Simulation summary

1. aqueous-phase [Ag(C3H4N2)2]+, linear, singlet, ligand bound by 2 ring N, protonated at ring N ×2; ligand, in any protonation state: imidazole: B3LYP-D4/C-PCM with no outer waters bond length from Ag to the ligand's ring N 2.095 Å